compound  space group  theory  result
Ti2AlC  R-3m  r²SCAN  bare plasma frequency ωpl 3.72 eV; vF,rms 4.91 ×10⁵ m/s; ρλ 17.6 ×10⁻¹⁶ Ω m²; min. plasma freq. 1.96 eV; ħω_p (max) 4.34 eV; resistivity × MFP along the best axis 12.9 ×10⁻¹⁶ Ω m²
InSc₂S  R3m, #160  r²SCAN  bare plasma frequency ωpl 3.44 eV; vF,rms 4.56 ×10⁵ m/s; ρλ 20.3 ×10⁻¹⁶ Ω m²; min. plasma freq. 2.31 eV; ħω_p (max) 3.88 eV; resistivity × MFP along the best axis 16.6 ×10⁻¹⁶ Ω m²
GaY₅Te₄  I4/m, #87  r2SCAN+rVV10  bare plasma frequency ωpl 3.52 eV; vF,rms 6.27 ×10⁵ m/s; ρλ 25.3 ×10⁻¹⁶ Ω m²; min. plasma freq. 3.33 eV; ħω_p (max) 3.86 eV; resistivity × MFP along the best axis 21.1 ×10⁻¹⁶ Ω m²
In₂CuIr  Amm2, #38  r²SCAN  bare plasma frequency ωpl 5.68 eV; vF,rms 6.85 ×10⁵ m/s; ρλ 12.1 ×10⁻¹⁶ Ω m²; min. plasma freq. 3.79 eV; ħω_p (max) 7.82 eV; resistivity × MFP along the best axis 6.97 ×10⁻¹⁶ Ω m²
NaYB12  Fm-3m  r²SCAN  bare plasma frequency ωpl 1.47 eV; vF,rms 4.32 ×10⁵ m/s; ρλ 104 ×10⁻¹⁶ Ω m²
La4Mg3Co  P4/mmm  r²SCAN  bare plasma frequency ωpl 2.89 eV; vF,rms 3.58 ×10⁵ m/s; ρλ 22.9 ×10⁻¹⁶ Ω m²; min. plasma freq. 2.11 eV; ħω_p (max) 3.22 eV; resistivity × MFP along the best axis 18.3 ×10⁻¹⁶ Ω m²
Sc4RuIr3  I4/mmm  r²SCAN  bare plasma frequency ωpl 5.28 eV; vF,rms 7.91 ×10⁵ m/s; ρλ 14.6 ×10⁻¹⁶ Ω m²; min. plasma freq. 5.18 eV; ħω_p (max) 5.33 eV; resistivity × MFP along the best axis 14.0 ×10⁻¹⁶ Ω m²
Cs2NaAu2  C2/c  r²SCAN  bare plasma frequency ωpl 2.01 eV; vF,rms 4.28 ×10⁵ m/s; ρλ 53.1 ×10⁻¹⁶ Ω m²; min. plasma freq. 1.69 eV; ħω_p (max) 2.37 eV; resistivity × MFP along the best axis 39.8 ×10⁻¹⁶ Ω m²